DFT results

| Formula | Space group | System | Functional | V/N [A^3/atom] |
|---|---|---|---|---|
| ZnGaSnSb3 | Imm2 | - | hybrid DFT (HSE06) | 30.9 |
| SnFe₃Ge | R3̄m | parallel spin configuration | DFT-PBEsol | 14.4 |